First-principles data

Q: What does r2SCAN+D4 give for the (10-10) surface of InGaO2 in R-3m (4.3 Å film)?
A: The surface energy γ is 1.3 J/m^2.

Task: estimate the rev-vdW-DF2 result for hexagonal MgRh2(10-10) in P6_3/mmc (4.4 Å thick film) (remark: doubtful: it includes the strain energy of another functional's geometry).
Answer: surface energy γ 1.8 J/m^2

Task: estimate the DFT (PBEsol) result for hexagonal LaC8(10-11) in P6/mmm (9.5 Å thick film).
Answer: surface energy γ 1.7 J/m^2

Task: estimate the DFT (r2SCAN) result for monoclinic Ag2Cu7(100) in C2/m (5.2 Å thick film).
Answer: surface energy γ 1.4 J/m^2

Q: What does DFT (r2SCAN) give for trigonal YInSnBr6(11-20) in P312 (3.7 Å thick film)?
A: The surface energy γ is 0.2 J/m^2.

Task: estimate the vdW-DF3-opt2 result for the (010) surface plane of Rh2O3(II) (10.3 Å thick film) (remark: doubtful: it includes the strain energy of another functional's geometry).
Answer: surface energy γ 2.0 J/m^2

Q: What does PET-MAD-S 1.6 (machine-learned potential) give for tetragonal RaAgSF(100) in P4/nmm (6.4 Å thick film)?
A: The surface energy γ is 0.6 J/m^2.

Task: estimate the HISS result for the (100) surface of BaIn3Bi in I4mm (7.3 Å film) (remark: doubtful: it includes the strain energy of another functional's geometry).
Answer: surface energy γ 0.4 J/m^2

Task: estimate the hybrid DFT (HSE06) result for tetragonal ZrSnO4(100) in I-4m2 (4.0 Å thick film).
Answer: surface energy γ 0.9 J/m^2

Q: What does DFT (PBEsol) give for rhombohedral HfTiNi2(11-20) in R-3m (8.3 Å thick film)?
A: The surface energy γ is 2.1 J/m^2.

Q: What does MACE-MPA-0 (machine-learned potential) give for rhombohedral CoNiAl6(11-20) in R3m (4.1 Å thick film)?
A: The surface energy γ is 1.2 J/m^2.

Task: estimate the DFT (r2SCAN) result for the (110) surface of TiSiC2 in Pmc21 (11.4 Å film).
Answer: surface energy γ 2.0 J/m^2

Q: What does hybrid DFT (HSE06) give for hexagonal HfPdAs(10-10) in P-62m (5.7 Å thick film) (remark: doubtful: it includes the strain energy of another functional's geometry)?
A: The surface energy γ is 1.7 J/m^2.

Q: What does HISS give for tetragonal Fe2Al(110) in I4_1/amd (6.3 Å thick film) (remark: doubtful: it includes the strain energy of another functional's geometry)?
A: The surface energy γ is 2.0 J/m^2.

Task: estimate the DFT (PBEsol) result for hexagonal Hf3Cu4Si2(10-10) in P-62m (10.8 Å thick film).
Answer: surface energy γ 2.5 J/m^2

Q: What does DFT (r2SCAN) give for rhombohedral Rb3K2AgSb2(10-10) in R-3m (8.7 Å thick film)?
A: The surface energy γ is 0.4 J/m^2.

Q: What does DFT (LDA) give for tetragonal HfMoSi4(110) in P4/mmm (9.1 Å thick film) (remark: doubtful: it includes the strain energy of another functional's geometry)?
A: The surface energy γ is 2.1 J/m^2.

Q: What does MS1 give for rhombohedral Ti2GaC(11-20) in R-3m (9.1 Å thick film) (remark: doubtful: it includes the strain energy of another functional's geometry)?
A: The surface energy γ is 2.6 J/m^2.

Task: estimate the DFT (r2SCAN) result for the (110) surface of Mg2Y3Au2AgIn in Amm2 (5.8 Å film).
Answer: surface energy γ 1.2 J/m^2

Task: estimate the PET-OMat-S+D3(BJ) (machine-learned potential) result for tetragonal Cs2CuAuI6(100) in I4/mmm (12.1 Å thick film).
Answer: surface energy γ 0.2 J/m^2

Task: estimate the EAM (force field) result for tetragonal NiAu8(001) in I4/mmm (8.0 Å thick film).
Answer: surface energy γ 1.1 J/m^2

Q: What does PET-OMAD-S (machine-learned potential) give for the (11-20) surface of Cs2Y2S3Te in P3m1 (10.3 Å film)?
A: The surface energy γ is 0.5 J/m^2.

Q: What does HSE03 give for cubic HfNiGe(110) in F-43m (10.2 Å thick film) (remark: doubtful: it includes the strain energy of another functional's geometry)?
A: The surface energy γ is 2.4 J/m^2.

Task: estimate the MEAM (force field) result for the (110) surface of CrMn2Ni in Fm-3m (4.0 Å film).
Answer: surface energy γ 1.5 J/m^2

Task: estimate the PET-OMat-S (machine-learned potential) result for the (100) surface of FeCo5Ni12 in Cmmm (10.4 Å film).
Answer: surface energy γ 2.5 J/m^2

Q: What does SCAN+rVV10 give for tetragonal Nb4WSi3(101) in I4/mcm (11.2 Å thick film) (remark: doubtful: it includes the strain energy of another functional's geometry)?
A: The surface energy γ is 2.6 J/m^2.

Task: estimate the PET-OMAD-S (machine-learned potential) result for orthorhombic Nb2WMo3(010) in Cmmm (20.2 Å thick film).
Answer: surface energy γ 3.0 J/m^2

Q: What does r2SCAN+D4 give for monoclinic AgBi2O3F(010) in P2_1/m (5.3 Å thick film)?
A: The surface energy γ is 0.6 J/m^2.

Q: What does r2SCAN+rVV10 give for orthorhombic Zr3SnN(100) in Cmcm (6.9 Å thick film)?
A: The surface energy γ is 2.2 J/m^2.

Q: What does MACE-MPA-0 (machine-learned potential) give for tetragonal Mg3TaPd4(110) in P4/mmm (6.2 Å thick film)?
A: The surface energy γ is 1.4 J/m^2.

Task: estimate the r2SCAN+D3(BJ)-ATM result for monoclinic ZnSeF(100) in C2 (10.2 Å thick film) (remark: doubtful: it includes the strain energy of another functional's geometry).
Answer: surface energy γ 0.4 J/m^2

Q: What does DFT (r2SCAN) give for cubic ScRhCoIn(110) in F-43m (6.6 Å thick film)?
A: The surface energy γ is 1.7 J/m^2.